DFT results

Calculations on the Zr self-interstitial in baddeleyite (zirconium dioxide) (charge -1, spin 1/2, about C1 symmetry, nucleus: Zr with 7 O at 2.04 to 2.29 Å, 3.37 Å from the atom with the most spin) with hybrid DFT (HSE06) (remark: hardly checked against measurements for such a metal; much of the isotropic part may be the PAW potential's error; the isotropic part is numerically unsure by about 3 MHz; the orbital term is left out, and may be large; the isotropic part lacks core polarization) yield a ⁹¹Zr hyperfine interaction tensor eigenvalue closest to zero of -9.91 MHz, a ⁹¹Zr hyperfine interaction tensor eigenvalue of second-largest magnitude of -10.5 MHz and a zirconium-91 principal hyperfine coupling (largest in magnitude) of -11.4 MHz.
Calculations on B in an interstitial position in 4H-silicon carbide in P6_3mc (4H polytype, charge +1, no free-carrier scattering, 1e20 defects/cm³, averaged over directions) with PBEsol (partly with r2SCAN force constants) + T-matrix and Boltzmann transport (remark: the same calculation in r2SCAN missed its lab check on dopants that give free carriers; the defect's scattering is probably a little low; from a small supercell, whose images affect the defect strongly) yield a relative lowering of the 300 K lattice thermal conductivity of 37 % and an added lattice thermal resistivity Δ(1/κ_L) at room temperature of 1.4 m K/kW.
With DD-PBE0 on HSE06 geometries, we obtain for Ge on Si's site next to Zn on Si's site in diamond cubic Si in Fd-3m (charge 0, spin 1, about Cs symmetry, nucleus: Si with 3 Si at 2.35 to 2.36 Å and 1 Ge at 2.40 Å, 2.4 Å from the atom with the most spin, mean of 2 alike) (remark: the ground state is unsure) a site spin magnetisation (Voronoi-cell integration) of 0.043 electrons.
Calculations on the I_1 stacking fault on (0001) in Re (rhenium) in P6_3/mmc (under 2% tensile biaxial strain in the plane) with LDA on r2SCAN geometries (remark: not checked against measurements) yield a planar fault energy of 62.6 mJ/m².
Calculations on the gas-phase ion-pair formation e⁻ + SnMe3(NHtBu) → SnMe3⁻ + NHtBu⁺ (rearranged) + e⁻ with B2GP-PLYP-D3(BJ)//ωB97X-D3(BJ) (remark: not checked against measurements) yield a thermodynamic threshold energy at 0 K of 6.45 eV.
With transition-state theory on r2SCAN+rVV10 (no better than guessing on published processes), we obtain for the initial uptake of HfCl4 after the inhibitor acetic acid (100 Pa; a layer with a one-molecule gap in each cell wherever it stays, which leaves SiOCH with none) on clean Cu(111) vs. methylated amorphous SiO2 as a proxy for SiOCH, with Si-CH3 and OH densities of 2.8 and 1.4 nm⁻² (precursor at 10 Pa) (remark: this method missed its lab check on sticking probabilities; first steps on ideal surfaces, not a film's selectivity; one patch of a glass that a learned potential made; the slab may have a lower form; this approach missed its lab check on selectivity; uptake on Cu(111) is rough) a log10 of the Cu(111)/SiOCH uptake rate ratio at 150 °C of 0.7, a log10 of the Cu(111)/SiOCH uptake rate ratio at 250 °C of 1.4 and a log10 of the Cu(111)/SiOCH uptake rate ratio at 350 °C of 1.8.
With hybrid DFT (HSE06), we obtain for amorphous indium gallium zinc oxide (In:Ga:Zn = 5:1:3 in atomic ratio) with interstitial oxygen (at a site where it rests at charge 0 as a peroxide ion, with O bonded to Zn at 2.02 Å, Zn at 2.03 Å, In at 2.40 Å, and O bonded to In at 2.13 Å, In at 2.14 Å) (remark: a learned potential made the glass; not checked against measurements, and a related check on crystals missed; one site in one model; includes a lasting rearrangement of the glass) an E(2−/0) - E_VBM of 1.33 eV.
Calculations on an isolated pair of neutral C and Ge atoms (lowest electronic state found, head-on collision, by centre-of-mass energy) with scalar-relativistic PBE0 (remark: not checked against measurements) yield a minimum approach distance at an energy of 1 eV of 1.365 Å, a minimum approach distance at an energy of 3 eV of 1.301 Å, a minimum approach distance at an energy of 10 eV of 1.171 Å, a minimum approach distance at an energy of 30 eV of 0.989 Å, a minimum approach distance at an energy of 100 eV of 0.746 Å and a minimum approach distance at an energy of 300 eV of 0.545 Å.
With PBE0-D3(BJ)//ωB97X-D3(BJ), we obtain for the CFCl⁻ + CF2 channel of dissociative attachment to C2F3Cl in the gas phase (parent molecule: chlorotrifluoroethylene) (remark: not checked against measurements) a thermodynamic threshold energy at 0 K of 2.70 eV.
Calculations on vacancy-mediated migration of Al in NiSi (nickel monosilicide) in Pnma (on Si's site, paired with a vacancy of Si, axes b < a < c, rich limits set by the pure elements or spontaneous vacancies, ignoring other compounds) with DFT (r2SCAN) (remark: this method missed its lab check; an upper bound; diffusion in real samples may be far faster) yield a Ni-rich activation energy for diffusion via equilibrium vacancies of 2.19 eV and a Si-rich activation energy for diffusion via equilibrium vacancies of 3.14 eV.
With DFT (r2SCAN), we obtain for NbN (niobium mononitride) in Fm-3m (in tension along [110], other stresses relaxed) (remark: in r2SCAN the structure is unstable, or nearly so, even before it's strained) a d(Nb–N) of the most stretched bond at tensile strain ε = 6.9% of 2.238 Å, a d(Nb–N) of the most stretched bond at tensile strain ε = 7.2% of 2.239 Å and a d(Nb–N) of the most stretched bond at tensile strain ε = 7.5% of 2.240 Å.
Calculations on monoclinic (P21/c) Hf0.5Zr0.5O2 with La on 3.12% and Y on 3.12% of cation sites and compensating vacancies on 1.56% of O sites (stress-free, one quasi-random Hf15Zr15LaYO63 cell) with DFT (r2SCAN) (remark: not checked against measurements) yield a shortest cell edge in the pseudocubic setting of 5.155 Å, a length of the middle pseudocubic axis of 5.227 Å and a longest edge of the pseudocubic cell of 5.332 Å.
With HSE06 on r2SCAN+rVV10 geometries, we obtain for an unsupported ZnO(110) film (NaCl structure, Fm-3m, 7 cation layers) (bare) (remark: this method missed its lab check; it may have no barrier to the lower form; only metastable; the k-mesh can miss a band edge) an E_vac − E_VBM(bulk) averaged over both surfaces of 6.28 eV.
With r2SCAN + T-matrix and Boltzmann transport, we obtain for Ga-site Ge in ZnInGaO4 (indium gallium zinc oxide) in R3m (ordered model, charge +1, no free-carrier scattering, 1e20 defects/cm³, 300 K, relaxation-time approximation) (remark: this method missed its lab check on dopants that give free carriers; the defect's scattering is probably a little low; the real, disordered material conducts heat much less well) a frequency below which phonons carry 50% of the heat of 1.7 THz and a mean free path below which phonons carry 50% of the heat of 170 nm.
Calculations on the gas-phase reaction Ti(C5Me5)(OH)3 → Ti(C5Me5)(OH)2 + OH with ωB97M(2)//PBE0-D3(BJ) (remark: not checked against measurements) yield a BDE_298 of 418.2 kJ/mol.
With hybrid DFT (HSE06), we obtain for a hole-induced peroxide defect (self-trapped holes, net charge +2) in amorphous In-Ga-Zn oxide of atomic ratio In:Ga:Zn = 4:1:1 (Fermi level at the conduction band minimum, against the perfect film) (remark: a learned potential made the glass; not checked against measurements, and a related check on crystals missed) a standard deviation over sites at the top of the valence band of the formation energy (charge +2) of 0.16 eV.
With HSE06 on r2SCAN+rVV10 geometries, we obtain for w-GaN:Lu with Lu at 25% of cation sites (stress-free, one quasi-random Ga36Lu12N48 cell) (remark: this method missed its lab check) a calculated energy gap (counting any defect levels) of 3.23 eV.
With r2SCAN+rVV10, we obtain for HF adsorbed on fluorinated bixbyite Y2O3(111), with 9.3 F per nm² (coverage 0.52 per nm², intact) (remark: one of several forms of this termination; at best metastable, as a reacted form is lower in r2SCAN+rVV10) an adsorption-induced deformation energy of the surface of 0.22 eV, a ΔE_def of the adsorbate of 0.13 eV, an interaction energy of adsorbate and substrate frozen in their adsorbed geometries of -1.24 eV, an E_c^nl contribution to E_ads of -0.08 eV, a change in zero-point energy upon adsorption of 0.08 eV and a largest harmonic wavenumber of the adsorbed species of 2718 1/cm.
Calculations on the transition state in the aqueous cleavage of the Ta-N bond of TaO(OH)2-NHTaO(OH)2 (a cluster model of the oxidised surface of a nitride of Ta) by OH⁻ (3 further explicit waters, etchant at 1 mol/L, hydrolysis; at this point: Ta-N breaks) with ωB97M-V/SMD//B3LYP-D4 yield a Wiberg bond order between the central Ta and the leaving N of 0.05, an IAO charge on the central Ta atom of 1.89 e and an IAO charge q(N) of the leaving atom of -0.93 e.
Calculations on the gas-phase dissociative electron attachment e⁻ + SiH2(NEt2) → SiH(NEt2)⁻ + H with ωB97M-V//ωB97X-D3(BJ) (remark: not checked against measurements) yield a thermodynamic threshold energy at 0 K of 2.03 eV.
With DFT (r2SCAN), we obtain for an interstitial Y solute atom in hydrogenated amorphous silicon carbonitride SiCN:H (39% H) (Fermi level at mid-gap) (remark: not checked against measurements; the glass is a bond-switching model) a preferred charge state of 1 e.
With transition-state theory on r2SCAN+rVV10, we obtain for the reaction MoOF4 → MoOF3* + F* on OH-terminated amorphous HfO2 (6.7 OH nm⁻²) (1.19 nm² cell, gas at 10 Pa) (remark: this method missed its lab check on sticking probabilities; a higher saddle may lie on the way; includes a rearrangement of the surface; one patch of a glass that a learned potential made; other bonds change too; the adsorbed molecule has a nearly broken bond; the product can fall back, so it assumes a further step that takes 1 s) a log10(net TOF / s⁻¹) at 150 °C, without competing reactions of -1.0, a log10(net TOF / s⁻¹) at 250 °C, without competing reactions of -0.9, a log10(net TOF / s⁻¹) at 350 °C, without competing reactions of -0.9 and a log10(net TOF / s⁻¹) at 450 °C, without competing reactions of -0.8.
Calculations on Ge on Mo's site in free-standing monolayer 2H-MoSe2 with rev-vdW-DF2 (remark: a lower bound, as the guest's own compounds aren't counted; not checked against measurements) yield a neutral defect formation energy (Mo-rich, Ge from diamond-structure Ge) of 4.28 eV and a neutral defect formation energy (Se-rich, Ge from diamond-structure Ge) of 2.44 eV.
Calculations on an isolated pair of neutral Co and Rh atoms (lowest electronic state found, head-on collision, by centre-of-mass energy) with scalar-relativistic Hartree-Fock (remark: not checked against measurements) yield a minimum approach distance at an energy of 3 eV of 1.916 Å, a minimum approach distance at an energy of 10 eV of 1.602 Å, a minimum approach distance at an energy of 30 eV of 1.312 Å, a minimum approach distance at an energy of 100 eV of 1.030 Å, a minimum approach distance at an energy of 300 eV of 0.808 Å and a minimum approach distance at an energy of 1000 eV of 0.603 Å.
Calculations on the reaction HfCp(NMe2)3 → C11H22HfN3* + H* (by C-H scission; HfCp(NMe2)3 = (cyclopentadienyl)tris(dimethylamido)hafnium) at a full inhibitor layer of acetic acid (bound by AcOH → C2H3O2* + ½ H2; 6.7 per nm²) on bare Cu(111) (1.48 nm² cell, gas at 10 Pa) with transition-state theory on optB88-vdW//r2SCAN+rVV10 (remark: not checked against measurements; a product has no bond to the surface, and might desorb; assumes that the H is carried off; the inhibitors move aside, over an unknown barrier; with estimated vibrations) yield a log10(net TOF / s⁻¹) at 150 °C, without competing reactions of -20.8, a log10(net TOF / s⁻¹) at 250 °C, without competing reactions of -17.4 and a log10(net TOF / s⁻¹) at 350 °C, without competing reactions of -15.0.
Calculations on Ga-site Hg in beta-gallium(III) oxide (on the Ga site with 6 O neighbours at a mean 2.00 Å, net spin 1 μB at charge 0 and 0 μB at charge -1) with DFT (r2SCAN) (remark: such values missed their lab check) yield a reorganisation energy λ for q = 0, starting at the q = -1 equilibrium geometry of 0.75 eV, a Huang–Rhys S of the final charge state 0 after a vertical transition at the geometry of charge state -1 of 24, an effective mode energy in charge state 0, one-dimensional 0/-1 configuration coordinate of 23 meV, a reorganisation energy λ for q = -1, starting at the q = 0 equilibrium geometry of 0.89 eV, a Huang–Rhys S of the final charge state -1 after a vertical transition at the geometry of charge state 0 of 29 and an effective mode energy in charge state -1, one-dimensional 0/-1 configuration coordinate of 24 meV.
Calculations on AlF on Al/Rh-terminated RhAl(110) with rev-vdW-DF2 yield a closest Al(ads)–Rh(surf) contact of 2.43 Å, a shortest adsorbate-surface Al-Al bond length of 2.89 Å and an intra-adsorbate Al–F bond length of 1.66 Å.
Calculations on the gas-phase dissociative electron attachment e⁻ + Co(OH)2 → Co(OH) + OH⁻ with CCSD(T)//ωB97X-D3(BJ) (remark: not checked against measurements) yield a thermodynamic threshold energy at 0 K of 2.73 eV.
With LC-ωPBE-D3(BJ)/SMD//B3LYP-D4, we obtain for the aqueous cleavage of the Hf-N bond of Hf(OH)3-NHHf(OH)3 (a cluster model of the oxidised surface of a nitride of Hf) by acid hydrolysis with H3O⁺ (3 further explicit waters, etchant at 1 mol/L, hydrolysis) (remark: this method missed its lab check; the change with temperature is unreliable; rough, as its top isn't a saddle; the metal has fewer neighbors than in many solids, so may react far more easily than its film; the metal may hold too few waters; ωB97M-V's barriers on metals are below measured ones; forms with a further bridge, which can be much lower, were left out) a common logarithm of the transition-state theory (TST) rate per bond per second in 1 molar etchant at 80 °C of 4.1 and a common logarithm of the transition-state theory (TST) rate per bond per second in 1 molar etchant at 160 °C of 5.9.
With PBE0-D3(BJ)//ωB97X-D3(BJ), we obtain for the gas-phase DEA reaction NiI(NH2) + e⁻ → Ni(NH2)⁻ + I (remark: not checked against measurements; a ground state's spin is unsure) a thermodynamic threshold energy at 0 K of 2.32 eV.
With DFT (r2SCAN), we obtain for V_O with added Se near the a-SiO2/a-InGaZnO4 interface (model 2) (1.2 Å into the amorphous InGaZnO4 from interface 1) (remark: one site in one model; a metastable level in HSE06; the glass itself may hold the carrier; includes a wider rearrangement of the stack; its depth differs with its charge; the same calculation in HSE06 missed its lab check) an E(+2/+1) − E_V, with E_V of amorphous InGaZnO4 of 1.11 eV.
With harmonic transition-state theory on r2SCAN+rVV10//rev-vdW-DF2, we obtain for the elementary step SiBr2N(CH3)2* + * → SiBrN(CH3)2* + Br* on C54-TiSi2(111) with Si termination (remark: the same calculation in rev-vdW-DF2 missed its lab check on barriers) a log10 of the forward rate constant in s⁻¹ at 200 °C of 6.8, a log10 of the forward rate constant in s⁻¹ at 300 °C of 7.8, a log10 of the forward rate constant in s⁻¹ at 400 °C of 8.6 and a log10(k_rev/s⁻¹) at 300 °C, per site at unit coverages of 8.9.